Relaxed structures from a DFT study of MgCp2 adsorbed on bare Cu2O(111)

They can include metastable forms and reference structures, such as a clean host or a free molecule. Learned potentials proposed many of the starting structures, and made any amorphous part.

A slab (C10Cu64H10MgO32), relaxed in r2SCAN+rVV10 with the first 48 atoms held:
117
Lattice="11.9648 0 0 -5.9824 10.3618 0 0 0 30" pbc="T T F"
O 3.5 1.739 5
O 9.482 1.739 5
O 0.509 6.92 5
O 6.491 6.92 5
Cu -1.04 2.603 5.627
Cu 4.942 2.603 5.627
Cu -4.031 7.784 5.627
Cu 1.951 7.784 5.627
Cu 3.378 0.077 5.687
Cu 9.361 0.077 5.687
Cu 2.124 2.662 5.716
Cu 8.107 2.662 5.716
Cu 0.387 5.258 5.687
Cu 6.369 5.258 5.687
Cu -0.867 7.843 5.716
Cu 5.116 7.843 5.716
O 0.505 3.472 6.111
O 6.487 3.472 6.111
O -2.486 8.653 6.111
O 3.496 8.653 6.111
Cu -2.011 4.684 6.224
Cu 3.971 4.684 6.224
Cu -5.002 9.865 6.224
Cu 0.98 9.865 6.224
O -0.15 0.395 7.472
O 5.833 0.395 7.472
O -3.141 5.576 7.472
O 2.841 5.576 7.472
Cu 0.05 3.676 7.914
Cu 6.032 3.676 7.914
Cu -2.941 8.857 7.914
Cu 3.041 8.857 7.914
Cu 1.334 1.229 8.211
Cu 4.325 1.218 8.158
Cu 7.316 1.229 8.211
Cu 10.307 1.218 8.158
Cu -1.658 6.41 8.211
Cu 1.334 6.399 8.158
Cu 4.325 6.41 8.211
Cu 7.316 6.399 8.158
Cu 2.772 3.872 8.253
Cu 8.754 3.872 8.253
Cu -0.219 9.053 8.253
Cu 5.763 9.053 8.253
O 2.842 2.11 8.836
O 8.824 2.11 8.836
O -0.149 7.291 8.836
O 5.833 7.291 8.836
O 5.683 3.825 9.74
O -0.272 4.01 9.72
O 2.848 8.884 9.764
O -3.27 8.987 9.753
Cu -1.697 9.827 10.289
Cu 4.282 9.922 10.331
Cu 5.791 2.072 10.354
Cu -0.272 2.293 10.407
Cu -1.79 4.788 10.438
Cu 1.366 9.772 10.432
Cu -4.728 9.957 10.365
Cu 4.2 4.65 10.524
Cu 7.193 4.657 10.46
Cu 1.232 4.764 10.509
Cu 2.802 7.191 10.534
Cu -3.276 7.282 10.491
Cu -0.229 7.459 10.648
Cu 8.723 1.963 10.652
Cu 2.606 2.101 10.655
Cu 5.826 7.106 10.658
O 5.826 0.311 10.945
O -0.234 0.542 10.952
O 8.665 5.557 11.185
O 2.735 5.5 11.309
Cu 4.797 0.507 12.52
O 8.686 1.839 12.482
O 2.329 2.114 12.483
O 5.881 6.927 12.493
O -0.326 7.628 12.475
Cu -0.375 5.781 12.627
Cu 5.628 9.94 12.566
Cu 10.083 3.005 12.708
Cu 5.734 5.106 12.737
Cu 8.977 0.057 12.842
Cu 7.049 2.64 12.778
Cu 0.894 3.201 12.833
Cu 1.407 8.201 12.771
Cu 4.012 2.771 12.861
Cu 4.393 7.904 12.926
Cu -1.915 8.457 12.903
Cu 2.413 0.352 13.013
Cu 7.232 8.093 12.951
Cu 8.715 5.402 13.052
Cu 2.312 5.519 13.163
O 5.576 3.444 13.436
O -0.593 4.107 13.414
O 2.952 8.762 13.546
O -3.418 9.062 13.71
H 7.536 5.51 14.525
H 3.945 4.682 14.796
C 2.911 4.805 15.103
Mg -0.982 4.875 15.132
C 8.493 5.315 15.056
H 2.621 7.036 15.057
C 2.201 6.047 15.199
H 8.317 3.103 15.384
C 8.71 4.054 15.717
H -2.883 7.392 15.663
C 2.152 3.811 15.76
H 2.423 2.769 15.853
C -2.852 6.33 15.871
C 1.021 5.802 15.965
C 1.028 4.425 16.328
H 0.423 6.587 16.412
C 9.473 4.289 16.859
H 0.338 3.94 17.014
C -2.247 5.7 16.957
H 9.795 3.541 17.57
H -1.693 6.186 17.747

A slab (C10Cu64H10MgO32), relaxed in r2SCAN+rVV10 with the first 48 atoms held:
117
Lattice="11.9648 0 0 -5.9824 10.3618 0 0 0 30" pbc="T T F"
O 3.5 1.739 5
O 9.482 1.739 5
O 0.509 6.92 5
O 6.491 6.92 5
Cu -1.04 2.603 5.627
Cu 4.942 2.603 5.627
Cu -4.031 7.784 5.627
Cu 1.951 7.784 5.627
Cu 3.378 0.077 5.687
Cu 9.361 0.077 5.687
Cu 2.124 2.662 5.716
Cu 8.107 2.662 5.716
Cu 0.387 5.258 5.687
Cu 6.369 5.258 5.687
Cu -0.867 7.843 5.716
Cu 5.116 7.843 5.716
O 0.505 3.472 6.111
O 6.487 3.472 6.111
O -2.486 8.653 6.111
O 3.496 8.653 6.111
Cu -2.011 4.684 6.224
Cu 3.971 4.684 6.224
Cu -5.002 9.865 6.224
Cu 0.98 9.865 6.224
O -0.15 0.395 7.472
O 5.833 0.395 7.472
O -3.141 5.576 7.472
O 2.841 5.576 7.472
Cu 0.05 3.676 7.914
Cu 6.032 3.676 7.914
Cu -2.941 8.857 7.914
Cu 3.041 8.857 7.914
Cu 1.334 1.229 8.211
Cu 4.325 1.218 8.158
Cu 7.316 1.229 8.211
Cu 10.307 1.218 8.158
Cu -1.658 6.41 8.211
Cu 1.334 6.399 8.158
Cu 4.325 6.41 8.211
Cu 7.316 6.399 8.158
Cu 2.772 3.872 8.253
Cu 8.754 3.872 8.253
Cu -0.219 9.053 8.253
Cu 5.763 9.053 8.253
O 2.842 2.11 8.836
O 8.824 2.11 8.836
O -0.149 7.291 8.836
O 5.833 7.291 8.836
O -0.31 3.826 9.729
O 5.702 3.812 9.737
O 2.762 8.863 9.747
O -3.25 9.191 9.712
Cu 5.828 2.041 10.284
Cu 7.181 4.767 10.334
Cu -0.272 2.101 10.393
Cu 1.223 4.603 10.428
Cu -1.778 4.775 10.366
Cu -3.246 7.468 10.412
Cu 4.214 9.812 10.446
Cu -1.682 9.933 10.391
Cu -4.749 10.014 10.449
Cu 4.2 4.595 10.478
Cu 2.742 7.134 10.474
Cu 1.302 9.77 10.468
Cu 8.642 1.978 10.654
Cu -0.331 7.207 10.659
Cu 5.852 7.231 10.661
Cu 2.903 1.806 10.75
O -3.282 5.698 10.935
O 5.831 0.35 11.109
O 11.641 0.414 11.137
O 2.702 5.402 11.198
Cu 1.21 2.864 12.146
Cu 4.763 1.326 12.342
O 8.499 1.864 12.489
Cu 8.534 4.71 12.537
O -0.496 7.128 12.496
O 5.933 7.185 12.497
Cu 8.655 0.036 12.673
Cu 1.172 7.912 12.685
Cu 4.262 7.966 12.65
Cu -1.897 8.31 12.652
Cu -4.631 8.369 12.655
Cu -0.561 5.3 12.768
Cu 5.901 5.378 12.844
Cu 7.011 2.829 12.947
Cu 10.04 2.79 12.896
Cu 11.451 0.272 13.013
Cu 2.509 0.836 13.095
Cu 2.659 5.592 13.081
O -3.239 9.41 13.141
O 2.707 8.688 13.228
O -0.342 3.571 13.321
Cu 3.938 3.19 13.518
O 5.644 3.767 13.623
O 2.244 2.54 13.757
H 3.022 6.964 14.788
H 4.839 9.368 14.758
Mg 0.753 3.111 14.872
C 11.193 0.012 14.967
C 2.661 5.963 15.037
H 9.259 1.126 15.236
H 0.474 6.416 15.246
C 10.316 1.051 15.452
C 1.31 5.777 15.495
H -4.61 9.955 15.477
C 0.509 0.236 15.582
H 4.543 4.909 15.671
C 3.469 4.998 15.748
C -0.927 1.881 16.293
C 0.42 1.372 16.381
C 1.299 4.723 16.413
C 2.648 4.243 16.56
H -1.329 2.724 16.841
H 1.199 1.738 17.039
H 0.454 4.443 17.034
H 2.965 3.439 17.209

A slab (C10Cu64H10MgO32), relaxed in r2SCAN+rVV10 with the first 48 atoms held:
117
Lattice="11.9648 0 0 -5.9824 10.3618 0 0 0 30" pbc="T T F"
O 3.5 1.739 5
O 9.482 1.739 5
O 0.509 6.92 5
O 6.491 6.92 5
Cu -1.04 2.603 5.627
Cu 4.942 2.603 5.627
Cu -4.031 7.784 5.627
Cu 1.951 7.784 5.627
Cu 3.378 0.077 5.687
Cu 9.361 0.077 5.687
Cu 2.124 2.662 5.716
Cu 8.107 2.662 5.716
Cu 0.387 5.258 5.687
Cu 6.369 5.258 5.687
Cu -0.867 7.843 5.716
Cu 5.116 7.843 5.716
O 0.505 3.472 6.111
O 6.487 3.472 6.111
O -2.486 8.653 6.111
O 3.496 8.653 6.111
Cu -2.011 4.684 6.224
Cu 3.971 4.684 6.224
Cu -5.002 9.865 6.224
Cu 0.98 9.865 6.224
O -0.15 0.395 7.472
O 5.833 0.395 7.472
O -3.141 5.576 7.472
O 2.841 5.576 7.472
Cu 0.05 3.676 7.914
Cu 6.032 3.676 7.914
Cu -2.941 8.857 7.914
Cu 3.041 8.857 7.914
Cu 1.334 1.229 8.211
Cu 4.325 1.218 8.158
Cu 7.316 1.229 8.211
Cu 10.307 1.218 8.158
Cu -1.658 6.41 8.211
Cu 1.334 6.399 8.158
Cu 4.325 6.41 8.211
Cu 7.316 6.399 8.158
Cu 2.772 3.872 8.253
Cu 8.754 3.872 8.253
Cu -0.219 9.053 8.253
Cu 5.763 9.053 8.253
O 2.842 2.11 8.836
O 8.824 2.11 8.836
O -0.149 7.291 8.836
O 5.833 7.291 8.836
O -0.31 3.824 9.729
O 5.701 3.81 9.737
O 2.764 8.864 9.747
O -3.254 9.19 9.711
Cu 5.829 2.039 10.284
Cu 7.18 4.766 10.333
Cu -0.269 2.101 10.398
Cu 1.223 4.604 10.427
Cu -1.778 4.774 10.365
Cu -3.249 7.466 10.412
Cu 4.216 9.812 10.449
Cu -1.685 9.931 10.389
Cu 4.2 4.595 10.478
Cu 2.743 7.135 10.473
Cu 1.301 9.768 10.467
Cu -4.751 10.014 10.452
Cu 8.644 1.975 10.654
Cu -0.336 7.206 10.659
Cu 5.847 7.23 10.661
Cu 2.898 1.804 10.75
O -3.283 5.696 10.934
O 5.829 0.347 11.107
O 11.641 0.414 11.145
O 2.701 5.403 11.197
Cu 1.218 2.874 12.15
Cu 4.758 1.321 12.339
O 8.504 1.857 12.489
Cu 8.536 4.702 12.532
O -0.504 7.125 12.495
O 5.927 7.181 12.497
Cu 8.653 0.029 12.674
Cu 1.163 7.907 12.688
Cu 4.256 7.959 12.656
Cu -1.905 8.307 12.652
Cu -4.639 8.365 12.655
Cu -0.562 5.298 12.77
Cu 5.901 5.371 12.835
Cu 7.013 2.821 12.941
Cu 10.042 2.785 12.897
Cu 11.436 0.268 13.018
Cu 2.505 0.832 13.096
Cu 2.637 5.584 13.081
O -3.248 9.406 13.142
O 2.7 8.68 13.231
O -0.342 3.57 13.324
Cu 3.936 3.184 13.518
O 5.644 3.759 13.611
O 2.243 2.534 13.763
H 2.935 6.971 14.785
H 4.794 9.375 14.765
Mg 0.752 3.106 14.874
C 11.167 0.012 14.973
C 2.629 5.952 15.037
H 9.255 1.161 15.253
H 0.433 6.312 15.33
C 10.312 1.067 15.461
C 1.305 5.707 15.544
H -4.639 9.92 15.466
C 0.491 0.215 15.577
H 4.577 4.982 15.602
C 3.503 5.023 15.717
C -0.91 1.886 16.296
C 0.428 1.354 16.375
C 1.376 4.653 16.46
C 2.746 4.229 16.553
H -1.294 2.736 16.847
H 1.22 1.71 17.022
H 0.569 4.333 17.112
H 3.119 3.432 17.18
